Within G0W0+BSE, MgAl2O4 (space group R3m, no. 160) is found to have a refractive index at 589 nm with excitons of 1.714. In the lab, MgAl2O4 (spinel, Fd-3m) shows a refractive index of 1.719 (at 589 nm, natural mineral).
LaAuPH (space group P3m1, no. 156) was studied in PBEsol, where its shear modulus (Hill average) equals 53.93 GPa, its Young's modulus (Hill average) equals 136.0 GPa, its elastic constant C11 equals 205.6 GPa, its elastic constant C12 equals 73.15 GPa, its elastic constant C13 equals 55.41 GPa and its elastic constant C33 equals 115.7 GPa.
Sb on the Zn site in Ba2ZnO2Cl2 (space group C2/m, no. 12) (1 out of 6) was studied in TASK, where its net spin moment of the cell equals 1.008 μB and its largest spin moment on one atom equals 0.356 μB.
the Hf4GaSnN2 (11-20) surface (space group P-6m2, no. 187) (4.8 Å thick film) was studied in PBEsol, where its surface energy equals 1.90 J/m².